First-principles data

Crystal & Space group & Case & Theory & Remark & Result \\
\hline
tetragonal Mg$_{6}$AlGe & P4/mmm, #123 & - & r2SCAN meta-GGA & - & formation energy -0.04 eV per atom \\
rhombohedral Cs$_{3}$Rb$_{2}$CuSb$_{2}$ & R$\bar{3}$m, #166 & strained +3% in shear between [0001] and [11$\bar{2}$0] & HSE06 hybrid DFT & - & theoretical smallest direct gap 1.882 eV \\
tetragonal ordered Hf$_{0.5}$Zr$_{1.5}$Pd & P4mm, #99 & - & HSE06 hybrid DFT & - & bulk modulus 131 GPa \\
trigonal NaCu$_{3}$SSe & P3m1, #156 & - & r²SCAN+SOC & - & volume 21.7 Å³ per atom \\
trigonal Sc$_{2}$YAl$_{3}$N$_{6}$ & P3m1, #156 & - & r2SCAN meta-GGA & - & density 4.604 g/cm³; mean distance to the nearest neighbour 2.151 Å; lattice constant a 3.084 Å; lattice constant c 15.06 Å; mean distance from the Y site to its 6 nearest neighbours 2.325 Å \\
orthorhombic Cs$_{2}$PbClI$_{2}$Br$_{3}$ & Fmm2, #42 & - & r2SCAN meta-GGA & - & mean distance from I to its nearest neighbour 2.912 Å \\
monoclinic CuAl$_{2}$S$_{3}$Br & Cm, #8 & - & r2SCAN meta-GGA & - & highest zone-centre vibration of the computed cell 461.5 cm⁻¹ \\
triclinic ScZn$_{2}$SbS$_{3}$O$_{3}$ & P1, #1 & - & DFT-LDA & - & hole mass (harmonic mean over directions) 1.249 m_e \\
monoclinic Au$_{2}$GeSe$_{3}$ & Cc, #9 & - & r2SCAN meta-GGA & - & hole mass (harmonic mean over directions) 0.758 m_e \\
rhombohedral Ca$_{3}$GeN$_{3}$ & R$\bar{3}$, #148 & - & DFT (PBEsol) & doubtful & static dielectric constant 15.2 \\
V2PdN & R-3m & - & DFT (PBEsol) & - & resistivity at 300 K 20.7 μΩ cm \\
monoclinic ordered InP$_{0.5}$As$_{0.5}$ & C2/m, #12 & - & DFT-LDA & - & theoretical band gap 0.00 eV \\
monoclinic PdTaNbS$_{4}$Se$_{2}$ & Cm, #8 & - & rVV10 & - & volume 20.9 Å³ per atom \\
rhombohedral KNbO$_{2}$ & R3m, #160 & - & PET-OMat-S (machine-learned potential) & - & lowest optical phonon at the zone centre (negative if imaginary) 115.2 cm⁻¹; mean lattice thermal conductivity at 300 K 21.29 W/(m K); lattice thermal conductivity across the c axis at 300 K 27.67 W/(m K); lattice thermal conductivity along the c axis at 300 K 8.533 W/(m K); mean lattice thermal conductivity at 300 K with a single isotope of each element 21.61 W/(m K) \\
tetragonal Rb$_{2}$KTcO$_{4}$ & I$\bar{4}$, #82 & - & r²SCAN+D3(BJ)-ATM & - & lowest optical phonon at the zone centre (negative if imaginary) 57.12 cm⁻¹; mean electronic relative permittivity 3.102; long-wavelength refractive index (mean over directions) 1.761 \\
orthorhombic PbSi$_{3}$CGe$_{3}$ & Pmm2, #25 & ε$_{biax}$ = +1.2% in the (100) plane & HSE06 hybrid DFT & - & volume 20.6 Å³ per atom \\